First-principles data

r²SCAN+rVV10 run on a shorted capacitor of wurtzite GaN (0001) between V-ended VN(111) electrodes, 8 cation planes thick, rock-salt VN strained to fit the film, single domain, planes counted from the interface that the polarization points away from (remark: not checked against measurements; an interface reacted) finished: N(EF) in cation plane 7 = 0.016 per eV per cation, N(EF) in cation plane 8 = 0.071 per eV per cation
r²SCAN+rVV10//rev-vdW-DF2 run on dissociation of adsorbed Co(acac)3 into adsorbed Co(acac)2 and adsorbed acac on Co(0001), acac: acetylacetonate (remark: the same calculation in rev-vdW-DF2 missed its lab check; its magnetic state may differ from rev-vdW-DF2's; close to its periodic image, so may depend on the cell's size; it probably has a faster way to split; no saddle, and the path may rise further) finished: maximum energy along the proposed reaction path, relative to the adsorbed reactant = 0.40 eV, E_max(proposed path) − E(gas-phase reactant) = -3.02 eV
DFT-r2SCAN run on amorphous In-Zn oxide (In:Zn = 1:2), O vacancy (charge 0) (remark: not checked against measurements; a learned potential made the glass; with the core hole its sign may differ; some sites may ionize in a larger cell; some sites aren't minima in HSE06; some sites include a lasting rearrangement of the glass) finished: mean of 26 per-site averages of the initial-state O 1s XPS binding energy shift for oxygen within 4 Å of the defect, with respect to the same atoms in its absence = 0.03 eV, O 1s core-level shift ΔEB in the initial-state approximation, averaged over all O within 4 Å of the defect and referenced to those atoms without the defect (lowest value among 26 sites) = -0.08 eV, defect-induced change in the average initial-state 1s binding energy of the same oxygen atoms within 4 Å of the defect (maximum across 26 sites) = 0.16 eV, 1σ of the initial-state O 1s ΔBE across 26 sites (mean over O within 4 Å of the defect, vs. the same atoms without the defect) = 0.06 eV
r²SCAN with semicore states run on In-Ga-Zn oxide (amorphous, 2:1:3 metal atomic ratio), O atom (bonded to 3 Zn at 1.81 to 1.94 Å), pristine structure from quench run 5 (remark: such values missed their lab check; a learned potential made the glass) finished: ¹⁷O C_Q = 4.85 MHz
PBEsol ΔSCF on r²SCAN geometries run on α-aluminium oxide (R-3c), Ga(Al)-Ca(Al), charge -1, atom: Ga with 6 O at 1.88 to 2.12 Å, part of the defect (remark: such values missed their lab check, which had only other elements) finished: Ga 2p core-level shift with respect to Ga_Al in the 0 charge state = -0.45 eV
ωB97M-V/SMD//B3LYP-D4 run on aqueous reaction HOCl + H16Si10 (SMILES [SiH2]1[SiH]2[SiH2][SiH]3[SiH2][SiH]1[SiH2][SiH]([SiH2]2)[SiH2]3) → HCl + H16OSi10 (SMILES O1[SiH2][SiH]2[SiH2][SiH]3[SiH2][SiH]1[SiH2][SiH]([SiH2]2)[SiH2]3), undissociated species, c = 1 mol/L, pure H2O as implicit solvent only (remark: checked against only a few measurements) finished: Gibbs free energy of reaction at 25 °C = -378.6 kJ mol⁻¹, electronic reaction energy ΔE = -382.5 kJ mol⁻¹
LAK with a full core hole on r²SCAN geometries run on amorphous InZnO_x (In/Zn = 5/1), O atom (neighbours Zn at 2.00 Å (which has 4 O), In at 2.06 Å (4 O), In at 2.18 Å (6 O), In at 2.33 Å (6 O); 3.22 Å from the defect) at an O vacancy (charge 0; the missing O was bonded to 3 In and 1 Zn; nearest metals In at 1.8 Å, Zn at 2.4 Å, In at 2.6 Å, In at 2.7 Å and In at 3.0 Å), 1 eV line broadening, absolute energy scale set by the measured peak of ZnO (remark: not checked against measurements; a learned potential made the glass; it may ionize in a larger cell) finished: cross section at the 1st of 3 maxima in the O K-edge NEXAFS spectrum = 0.96 Mb, σ_abs at O K-edge peak 2 of 3 = 0.64 Mb, oxygen K-edge X-ray absorption cross section at peak 3 of 3 = 0.45 Mb
r²SCAN on HSE06 geometries run on hexagonal lanthanum(III) oxide (P-3m1), Y(La)-Y(La), charge -1, spin 1/2, about C1 symmetry, nucleus: La with 7 O at 2.31 to 2.77 Å, 6.65 Å from the atom with the most spin (remark: the defect's images may have set the spin's place) finished: atomic spin population (Voronoi partitioning) = 0.007 electrons
r²SCAN+rVV10//rev-vdW-DF2 run on surface reaction SiH2Cl2* → SiHCl2* + H* on nickel-terminated δ-Ni2Si(100) (axes b < a < c) precovered with 13.4 silicon atoms/nm², supercell area of 1.05 nm² (remark: not checked against measurements; the surface itself rearranges) finished: reaction energy for separately adsorbed reactants and products = -1.85 eV
DFT-HSE06 run on wurtzite gallium(III) nitride, Ru(i), charge +1, spin 1/2, about Cs symmetry, nucleus: N with 4 Ga at 1.92 to 2.03 Å and 1 Ru at 2.50 Å, 2.5 Å from the atom with the most spin (remark: this charge is never the stable one; the sign means little, as η is near 1) finished: e²Qq/h (¹⁴N) = -0.35 MHz, asymmetry parameter of the electric-field-gradient (EFG) tensor = 0.98
r²SCAN ΔSCF on r²SCAN+rVV10 geometries run on bare monoclinic-phase HfO2 (-111) substrate, C atom (bonded to 3 H and N; one of 4 alike) of intact adsorbed Hf(NEtMe)4, coverage = 0.76/nm2 (remark: not checked against measurements) finished: C 1s CLS referenced to C bonded to 3 H and N in free Hf(NMeEt)4, average of 4 like atoms = -0.69 eV, initial-state component of the C 1s core-level shift (CLS) with respect to C bonded to 3 H and N in the free Hf(NEtMe)4 molecule, averaged over the 4 such atoms = 0.45 eV, final-state part of the C 1s binding-energy shift vs. the mean of 4 C atoms bonded to 3 H and N in gas-phase Hf(NEtMe)4 = -1.14 eV
HISS run on β-Ga2O3 (C2/m), Sr on Ga's site, on the Ga site with 6 O neighbours at a mean 2.00 Å, net spin 1 μB at charge 0 and 0 μB at charge -1 (remark: the same atoms are lower as another defect; the host also self-traps holes; from an extrapolated curve; such barriers missed their lab check, and real ones can be far lower) finished: classical hole trapping barrier from configuration-coordinate potential energy curves, defect charge -1 before capture = 0.01 eV
LAK on r²SCAN geometries run on InGaZnO4 in the amorphous phase, H atom (neighbours In at 1.80 Å (which has 4 O), In at 2.17 Å (5 O); nearest O at 2.48 and 2.69 Å) at interstitial H (charge -1; as H on metal; nearest metals In at 1.8 Å, In at 2.2 Å, Zn at 2.4 Å, Ga at 3.1 Å and Ga at 3.3 Å) (remark: such values missed their lab check, which had only other elements; a learned potential made the glass; usually not the lowest form at this charge; includes a lasting rearrangement of the glass) finished: nuclear quadrupole coupling constant C_Q of ²H = 0.059 MHz, EFG tensor asymmetry = 0.09
r²SCAN on HSE06 geometries run on zinc-blende GaP (F-43m), O on P's site next to Te on P's site, charge +1, spin 1/2, about C1 symmetry, nucleus: Ga with 4 P at 2.36 Å, 3.87 Å from the atom with the most spin, the higher in isotropic coupling's size of 2 such (remark: this charge is never the stable one) finished: atomic spin population (Voronoi partitioning) = 0.022 electrons
r²SCAN+rVV10 run on silicon-rich hydrogenated amorphous silicon nitride (SiN:H) with 13% H (modelled as Si52N56H16), reaction Si-N + HBr → Si-Br + H-N of one molecule with one Si-N bond, at one 1.78 Å bond picked for a low transition state, with the attacked Si bonded to 3 N and 1 Si, and the leaving N to 3 Si at angles of 103° and 113° to the bond, at the transition state (remark: the glass is a bond-switching model; the attacked bond doesn't fully break) finished: imaginary vibrational frequency with the remaining glass atoms frozen = 477 cm^-1, distance between the attacked Si and the leaving N = 1.83 angstrom, Si–Br distance (attacked atom to the molecule's Br) = 3.39 angstrom, internuclear distance r from the transferred H to the Br of the attacking molecule = 1.61 angstrom, distance between the leaving N and the transferred H = 1.47 angstrom
ωB97M-V/SMD//B3LYP-D4 run on aqueous oxidation of the Ge-Si bond of GeH2-Si on an edge of a ten-atom cage cut from silicon and capped with H, as on a (100) face, with Si elsewhere (a cluster model of SiGe) by H2O2, extra explicit H2O: 3, etchant: 1 mol/L, reaction type: multistep oxidation (remark: this method missed its lab check) finished: electronic energy change on forming the reactant complex from the isolated reactants = -24.8 kJ mol⁻¹, ΔEel(separated reactants → TS1, Si–O formation + 2 H transfers) = 47.3 kJ mol⁻¹, ΔE_INT with the bond unbroken vs. separated reactants = 44.6 kJ mol⁻¹, electronic energy of the second transition state relative to the separated reactants (Ge-O forms, Ge-Si breaks, O-O breaks and H transfer) = 81.1 kJ/mol, product complex (PC) electronic energy relative to infinitely separated reactants = -430.9 kJ mol⁻¹
DFT-PBEsol run on FeAl (iron monoaluminide) (Pm-3m), tensile loading in the [110] direction, uniaxial stress state finished: true stress at 1% elongation = 3.00 GPa, true stress at 2.5% elongation = 7.28 GPa, true stress at 5% elongation = 13.8 GPa
DFT-PBEsol run on CuAl2 (copper dialuminide) (I4/mcm), S randomly substituted for Al, 9% of Al sites, equivalent to 6.2 per 100 total lattice sites (remark: many defects may have changed form on relaxing) finished: ρ_calc = 4.47 g/cm^3, volume dilatation referred to a perfect lattice of as many sites (uncertain by no less than 0.5 percentage points) = 1.3 %
DFT-HSE06 run on 3C-SiC (F-43m), N on C's site next to a vacancy of Si, 3C polytype, charge -1, spin 1, about C3v symmetry, nucleus: C with 4 Si at 1.87 to 1.91 Å, 2.97 Å from the atom with the most spin, mean of 3 alike finished: ¹³C hyperfine A-tensor eigenvalue closest to zero = 4.04 MHz, ¹³C hyperfine tensor eigenvalue with the second-largest absolute value = 4.10 MHz, largest-magnitude principal value of the ¹³C hyperfine tensor = 8.19 MHz, part of the ¹³C hyperfine constant a_iso due to core-electron spin polarization = -1.28 MHz
DFT-r2SCAN run on amorphous In-Zn oxide (In:Zn = 1:5), Zn atom (bonded to 4 O; to 5 O without the defect; 3.23 Å from the defect) at interstitial H (charge -1; as H on metal; nearest metals Zn at 1.6 Å, Zn at 1.7 Å, Zn at 2.9 Å, Zn at 3.2 Å and Zn at 3.2 Å) (remark: not checked against measurements; a learned potential made the glass; usually not the lowest form at this charge; includes a lasting rearrangement of the glass; without the cell's charged background, about 0.2 eV higher per unit of positive charge; with the core hole its sign may differ) finished: Zn 1s binding energy shift in the initial-state approximation, relative to the Zn mean in the pristine film = -0.23 eV, Zn 1s binding energy shift in the initial-state approximation, relative to the same atom without the defect = 0.10 eV
DFT-HSE06 run on cubic diamond (carbon), Ir(C), charge 0, spin 1/2, about C3v symmetry, nucleus: C with 4 C at 1.52 to 1.55 Å, 4.01 Å from the atom with the most spin, mean of 3 alike finished: A_iso(¹³C) = 15.6 MHz, anisotropic ¹³C HFC A_aniso (A∥ = A_iso + 2A_aniso) = 1.41 MHz, atomic spin population (Voronoi partitioning) = 0.011 electrons, s contribution to the site's PAW-sphere spin magnetisation = 0.002 electrons, atomic p spin population ρp (PAW sphere) = 0.006 electrons
PBEsol (partly with r²SCAN force constants) + T-matrix and Boltzmann transport run on wurtzite indium(III) nitride (P63mc), Ta(In), 1×10²⁰ cm⁻³ of defects in the +2 charge state, neglecting phonon-carrier scattering (remark: the same calculation in r2SCAN missed its lab check on dopants that give free carriers; the defect's scattering is probably a little low; from a small supercell, whose images affect the defect strongly; the host's gap nearly or wholly closes in this functional) finished: mean phonon relaxation rate due to defect scattering at 0.5 THz = 0.016 ns⁻¹, mean phonon relaxation rate due to defect scattering at 1 THz = 0.27 ns⁻¹, mean phonon relaxation rate due to defect scattering at 1.5 THz = 1.5 ns⁻¹, mean phonon relaxation rate due to defect scattering at 2 THz = 5.6 ns⁻¹, mean phonon relaxation rate due to defect scattering at 3 THz = 21 ns⁻¹, mean phonon relaxation rate due to defect scattering at 4 THz = 23 ns⁻¹
r²SCAN+rVV10 run on a shorted capacitor of polar (Pca21) Hf0.5Zr0.5O2 (001) between Mo(110) electrodes, 8 cation planes thick, ordered alloy, bcc Mo strained to fit the film, abrupt single-domain model, polarization counted from cubic fluorite, with Al in place of the metal of the electrode's first plane at its top interface, polarized away from the top interface (remark: not checked against measurements; an electrode reconstructed) finished: Pz(mid-film structure) − Pz(cubic fluorite) at zero field = 56.1 μC/cm², electric displacement field at the center of the film = 56.6 μC/cm², mid-film ε⊥ (vs. bulk clamped to the film's in-plane lattice) = -0.1 %
harmonic transition-state theory on r²SCAN+rVV10//rev-vdW-DF2 run on splitting of adsorbed Si2H6 into adsorbed SiH3SiH2 and one hydrogen adatom on the silicon-terminated (210) face of HfSi (axis lengths b < c < a) (remark: the same calculation in rev-vdW-DF2 missed its lab check on barriers; an adsorbate has partly split) finished: lg(k_fwd/s⁻¹) at 200 °C = 8.7, lg(k_fwd/s⁻¹) at 300 °C = 9.5, lg(k_fwd/s⁻¹) at 400 °C = 10.1, log10 of the backward rate constant in site⁻¹ s⁻¹ at 300 °C and unit coverages = 6.9
DFT-r2SCAN run on monoclinic ZrO2 (P21/c), Se on O's site, on the O site with 3 Zr neighbours at a mean 2.09 Å, net spin 0 μB at charge +8 and 1 μB at charge +7 (remark: it has rearranged away from the named sites; one charge is never the lowest (negative U); an unsure charge correction; the host also self-traps holes; such barriers missed their lab check, and real ones can be far lower) finished: classical hole trapping barrier from configuration-coordinate potential energy curves, defect charge +7 before capture = 0.46 eV
r²SCAN+rVV10 run on CF3 adsorbed on Si(111), with one H on each top Si atom, coverage 0.87 per nm², intact (remark: at best metastable, as a reacted form is lower in r2SCAN+rVV10; a bond of the surface opens) finished: net atoms-in-molecules (Bader) charge on the adsorbate = -0.76 e, adsorption-induced vacuum level shift = 0.59 eV, magnitude of the net Hirshfeld spin moment on the adsorbate = 0.02 Bohr magnetons
DFT-PBEsol run on pristine Rh(111) slab, band of the scissor of NH2 bonded to two Rh (2 modes per cell) at the reacting site after the step N2H4 → NH2* + NH2* (N2H4 dissociates at its N-N bond), 1.0 nm² surface cell (remark: not checked against measurements; the product may have lower forms) finished: infrared band strength per cell for out-of-plane polarisation = 58 km/mol
PBEsol ΔSCF on r²SCAN+rVV10 geometries run on clean TiN(100) surface, surface Ti atom (bonded to 5 N, and to Br of the adsorbate; level with the adsorbate-free surface's top heavy atom) beside adsorbed atomic Br, coverage = 0.86/nm2 (remark: its lab check passed, but had no case like this; its calibration, in a metal, may not carry over) finished: Ti 2p3/2 binding energy (referenced to the Fermi level, calibrated to one measured line) = 455.11 eV
r²SCAN on r²SCAN+rVV10 geometries run on α-cristobalite-type SiO2(101) with a surface NH2 concentration of 4.9 × 10¹⁸ m⁻², Zr atom (in C6H18N3Zr; bonded to 3 N, and to 2 N of the surface) of the adsorbed product of the step N-H* + Zr(NMe2)4 → N-Zr(NMe2)3* + HNMe2, coverage = 0.61/nm2 (remark: one of several forms of this termination; the surface is metastable, as it has a lower form; the product may have lower forms) finished: net Bader charge of the zirconium atom in the ground state = 2.39 e, Bader atomic charge q(Zr) in the core-hole final state, hole charge counted = 2.30 e, adsorbate's uptake of Bader electrons in response to core ionisation (overstates the charge transfer) = 0.27
HISS run on a C dangling bond (backed by three Si, a C adatom over a second-layer C) with added F near the interface of SiO2 on the polar faces of 4H-SiC (model 2), 0.4 Å into the amorphous SiO2 from interface 1, the Si face, (0001), of 4H-SiC against SiO2 (remark: one site in one model; the site was built around H, so may be tight; a lower structure may be missing; not checked against measurements) finished: F binding energy at fixed charge state q = 0 (free-atom reference, positive = bound) = 4.77 eV, binding energy with respect to free atomic fluorine (positive when bound) for EF at the valence band edge of 4H-SiC = 1.89 eV, fluorine binding energy referenced to the isolated atom (Fermi energy at the center of the 4H-SiC bandgap, positive if favorable) = 3.73 eV, fluorine binding energy referenced to the isolated atom in the n-type limit (Fermi energy at the CBM of 4H-SiC, positive if favorable) = 4.77 eV
BEEF-vdW on rev-vdW-DF2 geometries run on pristine (0001) facet of Re, ordered monolayer of the thiol C6H6S (R-SH → RS* + ½ H2, R = phenyl) (remark: this kind of calculation missed its lab check; at one density or more, a ring has leant over, and binds through its carbons) finished: grafting density σ with minimum energy per molecule (σ = 3.81, 4.36 or 5.08) = 4.36 molecules/nm²
RPBE on r²SCAN geometries run on W2C (tungsten semicarbide) (P-31m), Os(i) (remark: not checked against measurements) finished: Os defect formation energy (reference: elemental bulk Os) = 6.01 eV